DFT results

formula  system  method  remark  result
Si0.5Ge0.5(100) with OH on each dimer's Si and H on its Ge, on alternate sides of the row  reaction Ru(EtCp)2 → Ru(EtCp)* + EtCp* (with further changes of bonds, opening one of the surface's Si-Ge bonds; Ru(EtCp)2 = bis(ethylcyclopentadienyl)ruthenium), 1.22 nm² cell  r2SCAN+rVV10  not checked against measurements; one random arrangement of the alloy  reaction energy with the products still adsorbed, referenced to the separated reactants 0.93 eV
H-terminated 4H-SiC(0001) (one H per surface Si atom)  tetrakis(tert-butoxo)hafnium adsorbed, 1.56 nm² cell  HSE06-D3(BJ)//r2SCAN+rVV10  not checked against measurements; on the hexagonally stacked one of this polytype's two terraces  molecular adsorption energy (negative if bound) -0.91 eV
bare Cu(111)  reaction SiH(NMe2)3 → Si(NMe2)3* + H* (SiH(NMe2)3 = tris(dimethylamino)silane) at a full inhibitor layer of butanethiol (bound by BuSH → C4H9S* + ½ H2; 6.1 per nm²), 1.48 nm² cell  rev-vdW-DF2//r2SCAN+rVV10  not checked against measurements; a structure isn't fully relaxed; a surface atom is drawn up, over an unknown barrier; from a constrained structure, not a true saddle; its electronic state is in doubt  saddle-point energy relative to the isolated reactants 3.40 eV; transition-state energy relative to the adsorbed state 3.80 eV; increase in TS energy caused by the inhibitor, relative to the uninhibited surface, each at its best site 3.95 eV
bare TiN(100)  reaction Mo(CO)6 → Mo(CO)5* + CO* at a full inhibitor layer of pivalic acid (bound by tBuCOOH → C5H9O2* + ½ H2; 3.9 per nm²), less one molecule per cell,, 1.78 nm² cell, gas at 10 Pa  transition-state theory on rev-vdW-DF2//r2SCAN+rVV10  not checked against measurements; with estimated vibrations  log10 of the reaction probability at 250 °C -32.7